Computed values

akimotoite (MgSiO3), (10-11) surface, top layer O, then Si, from the bulk band edges
functional: DFT-HSE06
electron affinity: 1.7 eV

Au2SnF8 (P-1), (01-1) surface, top layer F, then F and F, from the bulk band edges
functional: DFT-HSE06
electron affinity: 6.9 eV

ordered AlSb0.75As0.25 (P-43m), (110) surface, top layer Al2SbAs, then Al, from the bulk band edges
functional: r²SCAN+rVV10
electron affinity: 3.9 eV

TaNbO5 (Cc), (20-1) surface, top layer O, then O, O, Ta, half a layer of O and Nb, from the bulk band edges
functional: DFT-r2SCAN
electron affinity: 6.2 eV

ordered Mg0.25Hg0.75Se (P-43m), (110) surface, top layer MgHgSe2, then Hg2Se2, from the bulk band edges
functional: DFT-HSE06
electron affinity: 5.2 eV

Rb3Tm2Cu4Br13 (Pn-3), (100) surface, ending in Br (out of Rb3Br5) over 2 Cu, from the bulk band edges
functional: DFT-HSE06
remark: 4f levels left out
electron affinity: 2.9 eV

rhombohedral AgBiSe2 (R-3m), (10-11) surface, top layer half a layer of Bi, then Se, from the bulk band edges
functional: DFT-HSE06
electron affinity: 3.7 eV

C8H12Li2N2O13 (P2_1/m), (10-1) surface, top layer LiO2, then H6O2, from the bulk band edges
functional: DFT-HSE06
electron affinity: 4.1 eV

ordered AgGa0.5Al0.5Se2 (I-4), (110) surface, top layer Se, then AgAl, from the bulk band edges
functional: DFT-HSE06
electron affinity: 4.3 eV

Ti3TaO8 (P2), (010) surface, ending in 2 O over Ti, from the bulk band edges
functional: DFT-HSE06
electron affinity: 4.0 eV

BaAl4Se7 (Pc), (010) surface, top layer Se (out of 3 Se), then Se, from the bulk band edges
functional: DFT-HSE06
electron affinity: 3.4 eV

arsenopyrite FeAsS, (100) surface, top layer As, then Fe, from the bulk band edges
functional: DFT-r2SCAN
electron affinity: 4.3 eV